| formula | symmetry | system | method | remark | lowest resonant phonon-scattering frequency (sharp or broad, from the scattering phase shifts) [THz] |
|---|---|---|---|---|---|
| ZnInGaO4 | R3m | Au on Zn's site, ordered model, charge +1 | PBEsol (partly with r2SCAN force constants) + T-matrix | not checked against measurements; the defect's scattering is probably a little low; a charged defect's resonance can depend on the cell's size; the real, disordered material conducts heat much less well | 2.0 |